DFT results

Q: What does r2SCAN give for Sr4MgIn3 (R-3m)?
A: The density is 4.396 g/cm³, the mean distance to the nearest neighbour is 3.491 Å, the lattice constant a is 5.769 Å, the lattice constant c is 28.28 Å and the mean distance from Sr to its 8 nearest neighbours is 3.535 Å.